Formula, Space group, Method, Remark, Mixing energy relative to FeB and CoB in the Pnma structure [meV atom⁻¹]
monoclinic Fe5Co3B8, Cm, OFR2, doubtful: it includes the strain energy of another functional's geometry, 17.01